[GGA-PBEsol] trigonal arsenic(III) oxide (P31c), 2.5 GPa: lowest zone-center optical phonon frequency (negative if imaginary) = 70.58 cm⁻¹, mean electronic dielectric constant ε_∞ = 5.271, polarization-averaged long-wavelength refractive index = 2.296, birefringence n_∥ − n_⊥ relative to the optic axis = 0.265 [experiment: As2O3 (claudetite, P21/c) at ambient pressure: size of the birefringence = 0.14 (greatest minus least index); As2O3 (cubic (arsenolite), Fd-3m) at ambient pressure: refractive index = 1.755 (single crystal, at 589 nm)]
[HSE] HfCo3 (Pm-3m), on the lattice of HfIr3 (remark: doubtful): lowest zone-center optical phonon frequency (negative if imaginary) = 112.5 cm⁻¹
[r²SCAN] rhombohedral ordered SnS0.2Se0.4Te0.4 (R3m): lowest zone-center optical phonon frequency (negative if imaginary) = 25.90 cm⁻¹
[r²SCAN] orthorhombic Al3PSb2 (Pmm2): lowest zone-center optical phonon frequency (negative if imaginary) = 55.86 cm⁻¹, directionally averaged lattice thermal conductivity κ_L at 300 K = 25.66 W/(m K), directionally averaged lattice thermal conductivity at 300 K without isotope scattering = 26.15 W/(m K)
[PET-MAD-S 1.6 (machine-learned potential)] trigonal Al2Au2MgBa (P-3m1): lowest zone-center optical phonon frequency (negative if imaginary) = 54.88 cm⁻¹
[BEEF-vdW] rhombohedral AuCa2O2Br (R-3m): lowest zone-center optical phonon frequency (negative if imaginary) = 67.21 cm⁻¹
[HSE] cubic RuScSr2O6 (Fm-3m), same cell size and shape as Ba2ScRuO6: lowest zone-center optical phonon frequency (negative if imaginary) = -107.0 cm⁻¹
[PET-OMat-S (machine-learned potential)] MgCd4S2Se3 (R3m): lowest zone-center optical phonon frequency (negative if imaginary) = 25.82 cm⁻¹, directionally averaged lattice thermal conductivity κ_L at 300 K = 5.833 W/(m K), in-plane (⊥ c) lattice thermal conductivity at 300 K = 6.297 W/(m K), directionally averaged lattice thermal conductivity at 300 K without isotope scattering = 5.956 W/(m K)